{"formula": "Fe3Pd8", "sg": "I4/mmm, no. 139", "xc": "DFT (r2SCAN)", "formation energy from the elements [eV/atom]": -0.14}
{"formula": "ScFeCo2", "sg": "R-3m, no. 166", "case": "(01-18) surface", "xc": "DFT (r2SCAN)", "electron work function [eV]": 3.94}
{"formula": "AgTeO3", "sg": "P2_1/m, no. 11", "xc": "DFT (r2SCAN)", "net spin moment [μB/atom]": 0.00}
{"formula": "LiTi3Te6", "sg": "P-31m, no. 162", "xc": "DFT-LDA", "volume per atom [Å^3/atom]": 23.9}
{"formula": "ordered TbSe0.5S0.5", "sg": "R-3m, no. 166", "xc": "DFT (r2SCAN)", "volume per atom [Å^3/atom]": 22.7}
{"formula": "Bi12O16(AsO4)", "sg": "I23, no. 197", "xc": "DFT (r2SCAN)", "volume per atom [Å^3/atom]": 16.4}
{"formula": "BiGa2S4", "sg": "P4/nnc", "xc": "DFT (r2SCAN)", "largest principal value of the r2SCAN BTE lattice thermal conductivity tensor at 300 K [W m⁻¹ K⁻¹]": 7.33}
{"formula": "CuC2NH5I", "sg": "C2/c, no. 15", "xc": "HSE06+D3", "calculated minimum vertical gap between the valence and conduction bands [eV]": 3.85, "ρ_calc [g/cm3]": 3.39, "energy above the lowest-energy combination of other phases [meV atom⁻¹]": 149}
{"formula": "NiPtSi2", "sg": "Pmc2_1, no. 26", "xc": "Eliashberg theory (on r2SCAN's linear response, with PBEsol's spin-orbit correction)", "Sommerfeld coefficient γ (r2SCAN, SOC-corrected where applicable) [mJ/(mol K²)]": 2.71, "Tc (anisotropic Eliashberg, r2SCAN, any SOC correction included) [K]": 0.0, "λ": 0.27, "Tc (isotropic Migdal–Eliashberg) [K]": 0.0, "product λ⟨ω²⟩ of EPC constant and mean square phonon frequency in r2SCAN, with any SOC correction [meV²]": 174, "ω_log (r2SCAN, with any SOC correction) [meV]": 18.9}
{"formula": "CaBeGe", "sg": "P-6m2, no. 187", "xc": "DFT (r2SCAN)", "root mean square Fermi velocity [10⁵ m/s]": 4.98, "plasma energy along the a direction [eV]": 3.74, "ħω_p,b [eV]": 3.74, "plasma frequency along the c axis [eV]": 2.46}
{"formula": "Fe2Co3", "sg": "I4/mmm, no. 139", "xc": "Meep, on r2SCAN", "photomask dense-line image contrast [%]": 94.7, "reticle-induced offset in best focus between two pitches [nm]": 12.4}
{"formula": "MgCdGe2P4", "sg": "I-4", "xc": "TASK", "calculated direct–fundamental bandgap difference (TASK) [eV]": 0.21}
{"formula": "PdTiF6", "sg": "R-3, no. 148", "xc": "DFT (r2SCAN)", "remark": "without scattering by spins", "κ_lat along the a axis at 300 K from the phonon Boltzmann equation in r2SCAN [W m⁻¹ K⁻¹]": 4.22, "r2SCAN lattice thermal conductivity κL in the b direction at 300 K from the phonon Boltzmann equation [W m⁻¹ K⁻¹]": 4.22, "κL along c at 300 K (r2SCAN-BTE) [W m⁻¹ K⁻¹]": 5.89, "κL (avg., isotopically pure, 300 K, r2SCAN-BTE) [W m⁻¹ K⁻¹]": 4.79, "largest principal value of the r2SCAN BTE lattice thermal conductivity tensor at 300 K [W m⁻¹ K⁻¹]": 5.89}
{"formula": "Bi4ZnO9", "sg": "P2/c, no. 13", "xc": "DFT (r2SCAN)", "ρ_calc [g/cm3]": 8.61, "energy above the lowest-energy combination of other phases [meV atom⁻¹]": 64, "cohesive energy Ec [eV/atom]": 3.70}
{"formula": "K2HgSnSe4", "sg": "I-42m, no. 121", "xc": "HSEsol", "net spin moment [μB/atom]": 0.00}
{"formula": "W4Mo5", "sg": "I4/mmm", "case": "(110) surface", "xc": "DFT (r2SCAN)", "surface energy [J m-2]": 3.19}
{"formula": "Tc2Si", "sg": "Pnma, no. 62", "xc": "DFT (r2SCAN)", "ρ_calc [g/cm3]": 8.96, "energy above the lowest-energy combination of other phases [meV atom⁻¹]": 153, "cohesive energy Ec [eV/atom]": 6.00, "density of states at the Fermi level [per eV per atom]": 0.77}
{"formula": "MgCdZn2Se4", "sg": "I-4, no. 82", "case": "temperature: 300", "xc": "r2SCAN+rVV10", "κL along c at 300 K (r2SCAN-BTE) [W m⁻¹ K⁻¹]": 6.59}
{"formula": "FeCo4Ni8", "sg": "C2/m, no. 12", "xc": "DFT (r2SCAN)", "ρ_calc [g/cm3]": 9.11, "energy above the lowest-energy combination of other phases [meV atom⁻¹]": 35, "cohesive energy Ec [eV/atom]": 4.70, "density of states at the Fermi level [per eV per atom]": 0.82}
{"formula": "Y4Sb3", "sg": "R-3m, no. 166", "xc": "DFT-LDA", "shear modulus μ [GPa]": 26, "modulus of elasticity [GPa]": 69}
{"formula": "HfZr2C2", "sg": "Fddd", "case": "(100) surface", "xc": "DFT (r2SCAN)", "surface energy [J m-2]": 1.95}
{"formula": "kyawthuite (BiSbO4)", "case": "(100) surface", "xc": "DFT (r2SCAN)", "remark": "may be polar", "surface energy [J m-2]": 1.69}
{"formula": "BaRu2O6", "sg": "P-31m, no. 162", "xc": "r2SCAN+DMFT at 600 K with no U on the anions", "remark": "as a metal, which may be false", "∫σ_DMFT(ω)dω/∫σ_band(ω)dω for ħω below 0.5 eV [%]": 99, "T_vis of a 10 nm film from DMFT [%]": 79.7, "band gap in the paramagnetic state (DMFT optics) [eV]": 0.0}
{"formula": "TiTa3B8", "sg": "P6/mmm", "xc": "DFT (r2SCAN)", "net spin moment [μB/atom]": 0.00}